Within PBEsol+U, cubic strontium zirconium niobium oxide (Sr$_{2}$ZrNbO$_{6}$) (space group Fm$\bar{3}$m) is found to have an atomic volume of 13.5 Å3/atom.
orthorhombic barium strontium palladium oxide (BaSr$_{2}$PdO$_{5}$) (space group Immm) was studied in r²SCAN, where its formation enthalpy equals -2.29 eV atom⁻¹.
Zn2Al2S2Se3 (space group P-3m1) was studied in r²SCAN (remark: doubtful: it includes the strain energy of another functional's geometry), where its formation enthalpy equals -0.90 eV atom⁻¹.
MgHg2ZnTe4 (space group I-4) (on the lattice of CdHg2ZnTe4) was studied in MACE-MPA-0 (machine-learned potential), where its bulk modulus B$_{0}$ equals 35 GPa.
monoclinic intermetallic Fe$_{3}$MnNi$_{8}$ (space group C2/m) was studied in MEAM (force field), where its atomic volume equals 11.3 Å3/atom.
Within r²SCAN, MgCu2SiTe3S (space group Pc) is found to have an absorption edge at α = 10 μm⁻¹ of 2.220 eV, an optical reflectivity at a wavelength of 589 nm of 30.71 %, a real refractive index (589 nm) of 3.448, an Im(ñ) at 589 nm of 0.346, a real refractive index (193 nm) of 1.920 and an Im(ñ) at 193 nm of 2.044.
Within PBEsol, orthorhombic intermetallic VCu$_{2}$ (space group Cmcm) is found to have a mass density of 8.182 g cm⁻³, an avg. NN distance r$_{NN}$ of 2.513 Å, a cell parameter a of 7.608 Å, a b of 4.532 Å, a unit-cell edge length c of 4.192 Å and a ⟨d⟩ from the Cu site to its 10 NNs of 2.564 Å.
Within HSE06, monoclinic CoTeCl (space group C2/m) is found to have a calculated direct gap E$_{g}$,dir of 1.942 eV.
Within PBEsol, tetragonal V$_{2}$Co$_{4}$PtGeSi$_{4}$ (space group I4mm) is found to have a formation enthalpy of -0.49 eV atom⁻¹.
Within HSE06, Ti3S (space group P6322) (on the lattice of Zr3S) is found to have a calculated energy band gap of 0.00 eV. Experimentally, unstrained Ti3S (phase not stated) has a band gap of 0 eV (metallic, no gap).
Within PBEsol+SOC, alpha-MnMoO4-type CrVO4 (space group C2/m) (at 4.5 GPa) is found to have a maximum site-projected spin moment of 2.631 μB and a maximum absolute site-resolved orbital moment m$_{orb}$ of 0.037 μB. When CrVO4 (CrVO4 type, Cmcm) at ambient pressure is measured, the ordered moment is 2.1 μB (for Cr, neutron diffraction).
tetragonal CsMg$_{4}$PAs$_{2}$ (space group P4/mmm) was studied in LDA, where its calculated energy band gap equals 1.12 eV.